Calculated properties

Ga at the Σ13 (510) symmetric tilt grain boundary about [001] in bcc Mo, one segregated atom for every 0.76 nm² of boundary
functional: GGA-PBEsol
remark: the same calculation in r2SCAN missed its lab check
segregation energy from a substitutional site in bulk Mo (negative if bound) (most stable site): -0.58 eV